capacitor at V = 0 (film: wurtzite Al₀.₆₇Sc₀.₃₃N (0001), both electrodes: TaN (111) with Ta termination), 8 cation planes thick, ordered alloy with zigzag chains of the rarer cation, rock-salt TaN strained to fit the film, abrupt single-domain model, polarized from bottom to top, with one N vacancy in the outermost layer at the top interface, one per 55 Å², neutral cell, planes counted from the interface that the polarization points away from by r2SCAN+rVV10 (remark: not checked against measurements; the electrode is strained by up to 5.4%; an electrode reconstructed) → average cation Bader charge in cation layer 7 2.09 e, average cation Bader charge in cation layer 8 1.49 e
short-circuited Pt(111)/wurtzite Al₀.₆₇Sc₀.₃₃N(0001)/Pt(111) capacitor, 8 cation planes thick, ordered alloy with zigzag chains of the rarer cation, fcc Pt strained to fit the film, abrupt single-domain model, polarized from bottom to top, with one N vacancy in the layer of cation plane 2 from the bottom, one per 55 Å², neutral cell, planes counted from the interface that the polarization points away from by r2SCAN+rVV10 (remark: not checked against measurements) → average cation Bader charge in cation layer 7 2.23 e, average cation Bader charge in cation layer 8 2.19 e
capacitor at V = 0 (film: wurtzite Al₀.₇₅Y₀.₂₅N (0001), both electrodes: HfN (111) with Hf termination), single-domain ordered alloy film of 8 cation planes, less abundant cation in zigzag chains, atomically sharp contacts to rock-salt HfN strained to the film, first plane at the interface P points away from by r2SCAN+rVV10 (remark: not checked against measurements) → average cation Bader charge in cation layer 7 2.28 e, average cation Bader charge in cation layer 8 1.55 e
capacitor at V = 0 (film: wurtzite Ga₀.₆₇Sc₀.₃₃N (0001), both electrodes: NiAl (001) with Ni termination), 8 cation monolayers (ML), ordered zigzag-chain arrangement of the rarer cation, CsCl-type NiAl lattice-matched to the film by strain, ideal abrupt interfaces, one domain, counting starts at the interface at the tail of P by r2SCAN+rVV10 (remark: not checked against measurements) → average cation Bader charge in cation layer 7 1.69 e, average cation Bader charge in cation layer 8 1.43 e
MFM capacitor at V = 0 (film: Pca21 Hf₀.₅Zr₀.₅O₂ (001), both electrodes: Nb (110)), 8 cation planes thick, ordered alloy, bcc Nb strained to fit the film, abrupt single-domain model, polarization counted from cubic fluorite, polarized from bottom to top, with one O moved from the film's outermost layer into the electrode at the top interface, one per 79 Å², neutral cell, planes counted from the interface that the polarization points away from by r2SCAN+rVV10 (remark: not checked against measurements) → average cation Bader charge in cation layer 7 2.66 e, average cation Bader charge in cation layer 8 2.08 e
a shorted capacitor of tetragonal (P4mm) PbZr0.5Ti0.5O3 (001) between Au(001) electrodes, 16 cation planes thick, ending in (Zr,Ti)O2 below and PbO above, ordered alloy, fcc Au strained to fit the film, abrupt single-domain model, polarized away from the top interface, planes counted from the interface that the polarization points away from by r2SCAN+rVV10 (remark: not checked against measurements) → average cation Bader charge in cation layer 7 1.40 e, average cation Bader charge in cation layer 8 2.47 e, average cation Bader charge in cation layer 9 1.40 e, average cation Bader charge in cation layer 10 2.47 e, average cation Bader charge in cation layer 11 1.40 e, average cation Bader charge in cation layer 12 2.47 e
MFM capacitor at V = 0 (film: Pca21 ZrO₂ (001), both electrodes: Cr (110)), thickness 8 cation planes, electrode bcc Cr matched to the film lattice, ideal abrupt monodomain model, polarization measured from the cubic fluorite reference, numbering starts at the interface that P points away from by r2SCAN+rVV10 (remark: not checked against measurements) → average cation Bader charge in cation layer 7 2.67 e, average cation Bader charge in cation layer 8 2.24 e